First-principles data

Within r2SCAN meta-GGA, Si: the Si(001) surface with 1 N and 3 O added, structure f14380 is found to have an energy from the start of -0.81 eV.